1. clean Cu(111), reaction C5H9O2* → C5H9O* + O* at a full inhibitor layer of pivalic acid (bound by tBuCOOH → C5H9O2* + ½ H2; 3.4 per nm²), in-plane cell area 1.48 nm²: r2SCAN+rVV10 C–O separation at the saddle point for the bond that breaks 1.96 Å, lower limit on the imaginary-mode wavenumber at the TS 295 1/cm